| compound | symmetry | system | method | remark | result |
|---|---|---|---|---|---|
| antifluorite Li2Te | Fm-3m | at 1 GPa | GW (G0W0@PBE) | - | theoretical lowest direct bandgap 4.719 eV |
| ordered Al₂BiAs₀.₅Sb₀.₅ | P4̄2m | - | GGA-PBEsol | without LO-TO splitting | highest-frequency Γ mode without LO–TO splitting 335 1/cm |